Task: estimate the WC result for Rh2AgGe (No. 221) (remark: doubtful: it includes the strain energy of another functional's geometry).
Answer: energy per atom referenced to the Fm-3m atomic arrangement -35.74 meV atom⁻¹